First-principles data

At the ωB97M-V/SMD//B3LYP-D4 with no outer waters level, aqueous [IrCl2(H2O)4]⁺ (octahedral, singlet) shows a minimum Ir–Cl Wiberg bond order of 0.47, a highest iridium–chlorine Wiberg bond order of 0.48 and an Ir–O(water) Wiberg bond order of 0.38.